Simulation summary

Crystal; System; Theory; Remark; Result
Ru(0001) (clean surface); ordered monolayer of the amine C18H39N (R-NH2 → RNH2*, R = octadecyl), grafting density 3.97 molecules/nm², 1 per simulation cell; rev-vdW-DF2; -; "tail gauche bond count 0 per cell; average number of bonds anchoring the adsorbate to the surface 1 per molecule; distance from the adsorbed molecule's N to the surface Ru it is bonded to 2.24 Å"
bare hexagonal La2O3(0001); ordered monolayer of the carboxylic acid C5H10O2 (R-COOH → RCOO* + H*, R = butyl, H* on a surface anion), grafting density 3.74 molecules/nm², 2 per simulation cell; rev-vdW-DF2; includes a rearrangement of the surface; "tail gauche bond count 0 per cell; average number of bonds anchoring the adsorbate to the surface 3.5 per molecule; mean d(O_mol–La_surf) 2.78 Å"
bare Pt(111); ordered monolayer of the phosphonic acid C11H26NO3P (R-PO(OH)2 → RPO3H* + ½ H2, R = 11-aminoundecyl), 5 molecules per nm², 1 per cell; rev-vdW-DF2; includes a rearrangement of the surface; "tail gauche bond count 0 per cell; average number of bonds anchoring the adsorbate to the surface 2 per molecule; mean d(O_mol–Pt_surf) 2.17 Å"
Rh(111) (clean surface); ordered monolayer of the phosphonic acid C12H24F3O3P (R-PO(OH)2 → RPO3H* + ½ H2, R = 12,12,12-trifluorododecyl), grafting density 4.6 molecules/nm², 2 per simulation cell; rev-vdW-DF2; -; "tail gauche bond count 0 per cell; average number of bonds anchoring the adsorbate to the surface 2 per molecule; mean d(O_mol–Rh_surf) 2.13 Å"